Calculated properties

According to DFT-HSE06, Ba1 N3 V1 (Cmcm, #63) has a lowest zone-centre optic mode frequency (negative when imaginary) of -405.1 cm-1.